{"compound": "NaMnFeO3", "space_group": "P1, #1", "method": "r2SCAN+U", "magnetic moment [μB/atom]": 0.00}
{"compound": "alpha-strontium bromide", "system": "(211) surface", "method": "DFT (r2SCAN)", "surface energy [J/m2]": 0.22}